{"compound": "GeSb2Se4", "system": "nanosheet, uniaxial strain of +2% in the sheet plane, transverse to the shortest primitive vector", "method": "rev-vdW-DF2", "mean distance to the nearest neighbour [Å]": 2.782, "height between the outermost atoms [Å]": 10.44, "shortest distance from Sb to its first shell of neighbours [Å]": 2.792, "longest distance from Sb to its first shell of neighbours [Å]": 3.008, "transverse strain in the plane [%]": -0.463}
{"compound": "SiTiN", "space_group": "Pmn21, no. 31", "method": "PET-OMat-S (machine-learned potential)", "formation energy [eV/atom]": -0.54}